Reacted SiH2I2 (split into HI2Si (on O) and H (on Si)) on dried amorphous SiO2, with strained, exposed Si and 1.4 free OH per nm² (coverage 0.69 per nm²) was studied in r2SCAN on r2SCAN+rVV10 geometries (remark: one small patch, and a learned potential made the glass; the surface is metastable, as it has a lower form; other products may be lower), where its ΔE$_{vac}$ (adsorbate-covered minus adsorbate-free surface) equals -0.04 eV.